{"formula": "fluorite calcium fluoride", "expt.": "formation enthalpy = -1219.6 kJ/mol (fluorite, 298 K)", "xc": "DFT-r2SCAN", "formation energy per atom [eV atom⁻¹]": -4.25}
{"formula": "NaAuS", "sg": "Ccce", "xc": "DFT-r2SCAN", "formation energy per atom [eV atom⁻¹]": -0.79}
{"formula": "Li4PdNp3S8", "sg": "C2/m", "xc": "DFT-r2SCAN", "formation energy per atom [eV atom⁻¹]": -1.60}
{"formula": "Ho2UO6 (holmium uranium oxide)", "sg": "Immm", "xc": "DFT-r2SCAN", "formation energy per atom [eV atom⁻¹]": -3.78}
{"formula": "Ti2Fe2RhPtGa2", "sg": "P-4m2", "xc": "DFT-r2SCAN", "formation energy per atom [eV atom⁻¹]": -0.60}
{"formula": "Ti2Fe2RuIrAl2", "sg": "P-4m2", "xc": "DFT-r2SCAN", "formation energy per atom [eV atom⁻¹]": -0.66}
{"formula": "Ta5Rh4Pt intermetallic", "sg": "P4/mmm", "xc": "DFT-r2SCAN", "formation energy per atom [eV atom⁻¹]": -0.54}
{"formula": "Ba2CuMnAl2F14", "sg": "C2/c", "xc": "r2SCAN+U", "formation energy per atom [eV atom⁻¹]": -3.58}
{"formula": "Ir2Zn3Al8 intermetallic", "sg": "Cmmm", "xc": "DFT-r2SCAN", "formation energy per atom [eV atom⁻¹]": -0.40}
{"formula": "BaMgCdAs2 (barium magnesium cadmium arsenide)", "sg": "P3m1", "xc": "r2SCAN+rVV10", "formation energy per atom [eV atom⁻¹]": -0.98}
{"formula": "Zn4Ga9Al11", "sg": "Cmmm", "xc": "DFT-r2SCAN", "formation energy per atom [eV atom⁻¹]": 0.11}
{"formula": "Bi(IO3)3", "sg": "P21/c", "xc": "DFT-r2SCAN", "formation energy per atom [eV atom⁻¹]": -0.52}
{"formula": "Ca2GaSbO6", "sg": "P21/c", "xc": "DFT-r2SCAN", "formation energy per atom [eV atom⁻¹]": -2.49}
{"formula": "PaReAl2 intermetallic", "sg": "P21/m", "xc": "DFT-r2SCAN", "formation energy per atom [eV atom⁻¹]": -0.35}
{"formula": "Rb3Y2NpTe6 (rubidium yttrium neptunium telluride)", "sg": "C2/m", "xc": "r2SCAN+rVV10", "formation energy per atom [eV atom⁻¹]": -1.58}
{"formula": "NbWB3 (niobium tungsten boride)", "sg": "Cmcm", "xc": "DFT-r2SCAN", "formation energy per atom [eV atom⁻¹]": -0.61}
{"formula": "KNpSnBr6 (potassium neptunium tin bromide)", "sg": "P-31c", "xc": "r2SCAN+rVV10", "formation energy per atom [eV atom⁻¹]": -1.54}
{"formula": "zirconium phosphate sulfate (Zr2(PO4)2(SO4))", "sg": "Cc", "xc": "DFT-r2SCAN", "formation energy per atom [eV atom⁻¹]": -2.71}
{"formula": "CaEuAu2Bi2 intermetallic", "sg": "P3m1", "xc": "r2SCAN+rVV10", "formation energy per atom [eV atom⁻¹]": -0.79}
{"formula": "YTiAs (yttrium titanium arsenide)", "sg": "P4/nmm", "xc": "DFT-r2SCAN", "formation energy per atom [eV atom⁻¹]": -1.14}
{"formula": "Sr2GeS4", "sg": "Pnma", "xc": "r2SCAN+rVV10", "formation energy per atom [eV atom⁻¹]": -1.60}
{"formula": "CaHfO3", "sg": "I4/mcm", "expt.": "CaHfO3 (Pnma): formation enthalpy = -433 kcal/mol (298 K)", "xc": "DFT-r2SCAN", "formation energy per atom [eV atom⁻¹]": -3.59}
{"formula": "ZrTaGa2 intermetallic", "sg": "Pnma", "xc": "DFT-r2SCAN", "formation energy per atom [eV atom⁻¹]": -0.47}
{"formula": "Y4Zr2In3N3 (yttrium zirconium indium nitride)", "sg": "C2/c", "xc": "DFT-r2SCAN", "formation energy per atom [eV atom⁻¹]": -1.22}
{"formula": "C6H3ClF3NO", "sg": "P21/c", "xc": "r2SCAN+rVV10", "formation energy per atom [eV atom⁻¹]": -0.67}
{"formula": "PbCr3S5 (lead chromium sulfide)", "sg": "C2/m", "xc": "DFT-r2SCAN", "formation energy per atom [eV atom⁻¹]": -0.95}
{"formula": "KTl2BSe3", "sg": "P21/m", "xc": "r2SCAN+rVV10", "formation energy per atom [eV atom⁻¹]": -0.62}
{"formula": "NaFeF6 (sodium iron fluoride)", "sg": "P42nm", "xc": "r2SCAN+U", "formation energy per atom [eV atom⁻¹]": -2.17}
{"formula": "Sc3Cu4Si4 (scandium copper silicide)", "sg": "Immm", "xc": "DFT-r2SCAN", "formation energy per atom [eV atom⁻¹]": -0.65}
{"formula": "Co3Rh", "sg": "Pmmn", "xc": "DFT-r2SCAN", "formation energy per atom [eV atom⁻¹]": 0.01}
{"formula": "CaPd6Ge4 (calcium palladium germanide)", "sg": "P-6m2", "xc": "DFT-r2SCAN", "formation energy per atom [eV atom⁻¹]": -0.63}
{"formula": "Sr2MnPdO6 (strontium manganese palladium oxide)", "sg": "R-3m", "xc": "r2SCAN+U", "formation energy per atom [eV atom⁻¹]": -2.08}